Li$_2$SnGeS$_4$ (Cm), (100)-plane biaxial strain: -1% / SCAN+rVV10 (remark: doubtful) / reciprocal of the direction-averaged inverse hole effective mass 0.630 m_0
rutile TaO$_2$, (110)-plane biaxial strain: -2.4% / r²SCAN / electronic density of states near the Fermi level (within about 0.2 eV) 0.325 states/eV per atom / strain-induced change in total energy 31.63 meV/atom / average in-plane stress (σ$_{xx}$ + σ$_{yy}$)/2 (tensile > 0) -18.66 GPa
Zr$_2$HfS$_2$Se$_4$ (P3m1), (0001)-plane biaxial strain: +1.5% / r2SCAN+rVV10 / E$_{onset}$ (α = 10 μm⁻¹) 1.734 eV / 589 nm reflectivity 40.95 % / refractive index n (λ = 589 nm) 4.019 / k (589 nm) 1.427 / refractive index n (λ = 193 nm) 1.771 / k (193 nm) 2.062
Mg$_2$LiCd$_3$Cu$_2$ (C222) / SevenNet-l3i5 (machine-learned potential) / Hill shear modulus 7.88 GPa / Young's modulus (Voigt–Reuss–Hill average) 22.62 GPa / ν (Hill average) 0.435 / polycrystalline P-wave velocity 3.352 km s⁻¹ / polycrystalline shear wave velocity 1.138 km s⁻¹ / Debye temperature (elastic) 147.8 K